First-principles data

- C4H6CdClN3O3S [P-1]: r²SCAN+rVV10 shifted to the HSE06 gap refractive index at long wavelengths 1.71, electronic permittivity 2.93, refractive index at 589 nm 1.73, birefringence at long wavelengths 0.137, birefringence at 589 nm 0.146, Abbe number 53
- PtPd2Ba6 [Pnnm]: r2SCAN plasma frequency 1.67 eV, rms Fermi velocity 3.39 ×10⁵ m/s, resistivity times mean free path 64.6 ×10⁻¹⁶ Ω m², lowest plasma frequency 1.56 eV, highest plasma frequency 1.85 eV, resistivity times mean free path along best axis 58.3 ×10⁻¹⁶ Ω m²
- CuNiS2O8 [P2_1/c]: r²SCAN+U elastic constant (C46) -0.4 GPa
- Zn4Ni15Ge [P4/mmm]: r2SCAN mean Bader charge (Ni) -0.10 e, mean Bader charge (Zn) 0.32 e, mean Bader charge (Ge) 0.22 e
- In3Cu3Ba [Pmmn]: r2SCAN mean Bader basin volume (Ba) 25.6 Å³, mean Bader basin volume (Cu) 17.8 Å³, mean Bader basin volume (In) 23.2 Å³
- Sc2Ni3PtSi4 [P-4m2]: r2SCAN states at Fermi level with spin-orbit coupling 0.37 per eV per atom, cohesive energy with spin-orbit coupling 5.42 eV/atom
- Sn8RhCa2 [P4/mmm]: r2SCAN nearest neighbours (Rh–Sn) 2.79 Å, nearest neighbours (Sn–Sn) 3.02 Å, nearest neighbours (Ca–Sn) 3.31 Å
- Ca9SrBa2 [P4/mmm]: r2SCAN mean Bader basin volume (Ba) 42.9 Å³, mean Bader basin volume (Sr) 32.1 Å³, mean Bader basin volume (Ca) 50.6 Å³
- TiInNiSe3 [P2_1/m]: r2SCAN elastic constant (C44) 23.8 GPa, elastic constant (C55) 23.7 GPa, elastic constant (C66) 28.4 GPa, elastic constant (C15) 1.2 GPa, elastic constant (C25) 2.7 GPa, elastic constant (C35) 17.0 GPa
- IrMgLa2Sr [P4/mmm]: r2SCAN volume 34.1 Å³ per atom
- LaCa2SrTe4 [P2/m]: r²SCAN+rVV10 colour CIELAB (L*) 48, colour CIELAB (a*) 0.00, colour CIELAB (b*) -12, colour CIELAB (C*) 12
- Ba2AlGe3 [Fmmm]: r2SCAN mean interband ε2 from 800 to 2500 nm 22